DFT results

According to PET-OMat-S (machine-learned potential), monoclinic In5GaP4Sb2 (space group Cm) (-0.8% biaxial strain in the (001) plane) has a volume of 28 Å³ per atom.